Computed values

PET-OMat-S (machine-learned potential) predicts that hexagonal TaRhNi (P6_3/mmc, no. 194) has a C44 of 52.84 GPa, a Poisson's ratio (Voigt–Reuss–Hill average) of 0.371, a longitudinal sound velocity vl (polycrystalline) of 4.967 km s⁻¹, an isotropic aggregate VS of 2.247 km s⁻¹ and a Debye temperature from elastic constants of 311.9 K.
GGA-PBEsol predicts that rhombohedral InGa5AlSb7 (R3m, no. 160) has a C44 of 25.33 GPa, a Poisson's ratio (Voigt–Reuss–Hill average) of 0.263, an empirically predicted hardness HV of 4.244 GPa, a longitudinal sound velocity vl (polycrystalline) of 4.021 km s⁻¹, an isotropic aggregate VS of 2.280 km s⁻¹ and a Debye temperature from elastic constants of 244.4 K.